At the Boltzmann equation in r2SCAN+U level, the gallium chromium oxide GaCrO₃ (C2/c) (remark: without scattering by spins) shows a κ_L,max/κ_L,min at 600 K from the r²SCAN+U phonon BTE of 1.66, a minimum over directions of the lattice thermal conductivity κ_l at 600 K from Boltzmann transport using r2SCAN with a Hubbard U correction of 9.75 W/(m·K) and a r2SCAN+U direction-averaged lattice thermal conductivity κ_L at 600 K of 12.73 W/(m·K).

According to Boltzmann equation in r2SCAN+U, CaLaCrTiO6 (Pc) (remark: without scattering by spins) has a κ_L,max/κ_L,min at 600 K from the r²SCAN+U phonon BTE of 1.04, a minimum over directions of the lattice thermal conductivity κ_l at 600 K from Boltzmann transport using r2SCAN with a Hubbard U correction of 2.72 W/(m·K) and a r2SCAN+U direction-averaged lattice thermal conductivity κ_L at 600 K of 2.77 W/(m·K).